[r²SCAN] Cs₂MgI₂Cl₂ (I4/mmm, tetragonal), -2.25% uniaxial strain along [100]: cell volume per atom = 37.2 Å^3/atom
[HISS] MgBiO₃ (R3̄, rhombohedral), -1% biaxial strain in the (10-10) plane: cell volume per atom = 12.9 Å^3/atom
[r²SCAN] Mg₂SO (Cmmm, orthorhombic): cell volume per atom = 17.3 Å^3/atom
[BEEF-vdW] 1T-silicon ditelluride: cell volume per atom = 29.4 Å^3/atom
[r²SCAN] MgBiS2I (C2/m): cell volume per atom = 26.1 Å^3/atom
[r2SCAN+rVV10] WTaNb₂C₂ (P3m1, trigonal): cell volume per atom = 13.6 Å^3/atom
[PBEsol] GaAl2N3 (P3m1), -2% biaxial strain in the (0001) plane: cell volume per atom = 10.5 Å^3/atom
[SevenNet-l3i5 (machine-learned potential)] Au₄Co₃ (I4/mmm, tetragonal): cell volume per atom = 15.0 Å^3/atom
[r2SCAN+SOC] BaCaZnAg (Amm2, orthorhombic): cell volume per atom = 31.6 Å^3/atom
[N12] MgMnAu3Sn (R3m) (remark: not the ground state): cell volume per atom = 18.8 Å^3/atom
[r²SCAN] ScZnIn (F4̄3m, cubic): cell volume per atom = 21.3 Å^3/atom
[SOGGA] MoWO₄ (P4/mmm, tetragonal) (remark: doubtful: a missing or small moment may come from starting with too little spin, or none): cell volume per atom = 9.7 Å^3/atom